Calculated properties

HISS predicts that C on Si's site near the interface of SiO2 on 4H-SiC(11-20) (0.6 Å into the amorphous SiO2 from interface 2, at a site bonded to 1 C + 3 O) (remark: one site in one model; involves a charge that breaks a bond of the interface's own; its depth differs with its charge; the same calculation in HSE06 missed its lab check) has a -1/-2 trap level above the valence band edge of 4H-SiC of 3.20 eV.

r²SCAN predicts that O_i near the Al$_2$O$_3$/4H-SiC(0001) interface (C-face (000$\bar{1}$) 4H-SiC/a-Al$_2$O$_3$ interface 2, 5.2 Å on the Al$_2$O$_3$ side, bonded to 2 Al in the 0 state and to 3 Al in the -2 state) (remark: one site in one model; a metastable level in HSE06; the defect moves or rebonds away from this site; the same calculation in HSE06 missed its lab check) has a 0/-1 trap level above the valence band edge of 4H-SiC of 0.15 eV.